Simulation summary

Compound & Symmetry & System & Functional & Remark & Result \\
\hline
diamond-cubic germanium & Fd-3m, no. 227 & carbon–vacancy pair, at the measured lattice, charge -2, C3v symmetry, local vibrational mode: the only one, 2-fold degenerate & DFT (r2SCAN) & - & fraction of the mode's kinetic energy localized on the defect's C atom 0.93; fraction of the mode's kinetic energy on a Ge atom 1.98 Å from the defect's C atom (largest fraction among 3 such atoms) 0.02; squared amplitude of the normalized mass-weighted eigenvector on a Ge atom 1.98 Å from the defect C, 2nd largest of 3 such values 0.02; fraction of the mode's kinetic energy on a Ge atom 1.98 Å from the defect's C atom (3rd largest fraction among 3 such atoms) 0.02 \\
wurtzite gallium mononitride & P63mc, no. 186 & complex of an iron-for-gallium substitution and a silicon-for-gallium substitution, charge 0, C1 symmetry, local vibrational mode: the 4th highest of 8, mainly a stretch of N-Si & DFT (r2SCAN) & may lie within the host's longitudinal optical band & fraction of the mode's kinetic energy on one N atom 1.79 Å from the defect Si atom 0.52; fraction of the mode's kinetic energy localized on the defect's Si atom 0.17 \\
3C-carborundum & - & complex of a boron-for-carbon substitution and a boron-for-silicon substitution, 3C polytype, charge +1, C3v symmetry, local vibrational mode: the 2nd highest of 2, mostly of atoms other than the defect's B and B, 2-fold degenerate, in a phonon gap & DFT (r2SCAN) & may depend on the cell's size and k-points & fraction of the mode's kinetic energy on a C atom 1.64 Å from the defect's B atom 0.20; kinetic energy fraction of the mode localized on the larger contributor of the 2 C neighbors at 1.65 Å from the defect B 0.20; lesser of the fractional contributions to the mode kinetic energy from the 2 C neighbours 1.65 Å away from the B of the defect 0.20; fraction of the mode's kinetic energy on the defect B atom nearest to C 0.09 \\
cubic yttrium sesquioxide & Ia-3, no. 206 & complex of a germanium-for-yttrium substitution and a nitrogen-for-oxygen substitution, charge +1, C1 symmetry, local vibrational mode: the 2nd highest of 4, mainly a stretch of Ge-N & DFT (r2SCAN) & - & fraction of the mode's kinetic energy on one O atom 3.03 Å from the defect N atom 0.26; fraction of the mode's kinetic energy localized on the defect's N atom 0.25; fraction of the mode's kinetic energy on a Ge atom 1.86 Å from the defect's N atom 0.11; fractional contribution to the mode kinetic energy from an O atom in the neighbourhood of the defect 0.04; fraction of the mode's kinetic energy on one O atom 2.73 Å from the defect N atom 0.04; fraction of the mode's kinetic energy on one O atom 3.01 Å from the defect N atom 0.03 \\
2H-tungsten(IV) sulfide & P63/mmc, no. 194 & complex of a nitrogen-for-sulfur substitution and a nitrogen-for-sulfur substitution, 2H polytype, at the measured lattice, charge 0, Cs symmetry, local vibrational mode: the 8th highest of 8, mostly of atoms other than the defect's N and N, in a phonon gap & DFT (r2SCAN) & - & fraction of the mode's kinetic energy on a W atom 2.00 Å from the defect's N atom 0.20; kinetic energy fraction of the mode localized on the larger contributor of the 2 W neighbors at 2.02 Å from the defect N 0.18; lesser of the fractional contributions to the mode kinetic energy from the 2 W neighbours 2.02 Å away from the N of the defect 0.18; kinetic energy fraction of the mode localized on the larger contributor of the 2 W neighbors at 2.01 Å from the defect N 0.11; lesser of the fractional contributions to the mode kinetic energy from the 2 W neighbours 2.01 Å away from the N of the defect 0.11 \\
hafnium zirconate & Pc, no. 7 & complex of a carbon-for-oxygen substitution and a tungsten-for-hafnium substitution, polar orthorhombic phase, Hf and Zr in alternate (001) planes, charge 0, at a 3-fold site of O, C1 symmetry, local vibrational mode: the only one, mainly a stretch of W-C & DFT (r2SCAN) & - & fraction of the mode's kinetic energy localized on the defect's C atom 0.93; fraction of the mode's kinetic energy on a W atom 1.78 Å from the defect's C atom 0.04 \\
zinc-blende ZnS & F-43m & vacancy of S next to interstitial H, charge -1, C2v symmetry, local vibrational mode: the highest of 3, an asymmetric Zn-H-Zn stretch & DFT (r2SCAN) & the cell may be too small & fraction of the mode's kinetic energy localized on the defect's H atom 0.99; tilt of the defect H atom's oscillation direction away from ⟨110⟩ 0 ° \\
zinc-blende InP & F-43m & O on P's site next to Si on In's site, charge 0, Cs symmetry, local vibrational mode: the 3rd highest of 8 & DFT (r2SCAN) & - & fraction of the mode's kinetic energy localized on the defect's Si atom 0.44; kinetic energy fraction of the mode localized on the larger contributor of the 2 P neighbors at 2.30 Å from the defect Si 0.22; lesser of the fractional contributions to the mode kinetic energy from the 2 P neighbours 2.30 Å away from the Si of the defect 0.21; fraction of the mode's kinetic energy localized on the defect's O atom 0.07; fraction of the mode's kinetic energy on a P atom 2.40 Å from the defect's Si atom 0.03; tilt of the defect Si atom's oscillation direction away from ⟨100⟩ 1 ° \\
polar orthorhombic hafnium(IV) oxide & Pca21, no. 29 & complex of a scandium-for-hafnium substitution and a silicon-for-hafnium substitution, charge -1, C1 symmetry, local vibrational mode: the highest of 2 & DFT (r2SCAN) & the structure may be metastable in r2SCAN & fraction of the mode's kinetic energy on an O atom 1.67 Å from the defect's Si (larger fraction of 2 such atoms) 0.41; fraction of the mode's kinetic energy localized on the defect's Si atom 0.31; mode kinetic energy fraction on O at 1.67 Å from the defect Si atom (lower value of 2 such neighbors) 0.14 \\
zinc-blende AlAs & F-43m & O on As's site next to O on As's site, charge +2, C2v symmetry, local vibrational mode: the 6th highest of 10 found about its light atoms, in a phonon gap & DFT (r2SCAN) & further local modes may be missing & fraction of the mode's kinetic energy on one Al atom 1.90 Å from the defect O atom 0.06; KE(Al)/KE(mode) for Al at 1.94 Å from defect O (3rd highest ratio of 4 such atoms) 0.05; fraction of the mode's kinetic energy on one Al atom 1.94 Å from the defect O (4th largest among 4 such Al atoms) 0.05; fractional contribution to the mode kinetic energy from an As atom in the neighbourhood of the defect 0.02 \\
cubic gallium monoarsenide & - & complex of a nitrogen-for-arsenic substitution and a silicon-for-gallium substitution, charge -1, Cs symmetry, local vibrational mode: the 3rd highest of 5 & DFT (r2SCAN) & - & fraction of the mode's kinetic energy localized on the defect's Si atom 0.50; fraction of the mode's kinetic energy localized on the defect's N atom 0.23; kinetic energy fraction of the mode localized on the larger contributor of the 2 Ga neighbors at 1.97 Å from the defect N 0.10; lesser of the fractional contributions to the mode kinetic energy from the 2 Ga neighbours 1.97 Å away from the N of the defect 0.10; fraction of the mode's kinetic energy on a Ga atom 2.49 Å from the defect's Si atom 0.03; tilt of the defect Si atom's oscillation direction away from ⟨111⟩ 19 ° \\
w-aluminium nitride & - & complex of a boron-for-aluminum substitution and an yttrium-for-aluminum substitution, charge 0, Cs symmetry, local vibrational mode: the 2nd highest of 3 & DFT (r2SCAN) & may lie within the host's longitudinal optical band & fraction of the mode's kinetic energy localized on the defect's B atom 0.50; fraction of the mode's kinetic energy on an N atom 1.55 Å from the defect's B (larger fraction of 2 such atoms) 0.09; mode kinetic energy fraction on N at 1.55 Å from the defect B atom (lower value of 2 such neighbors) 0.08; fraction of the mode's kinetic energy on one N atom 1.47 Å from the defect B atom 0.06; angle between the c axis and the displacement of the defect B atom 89 ° \\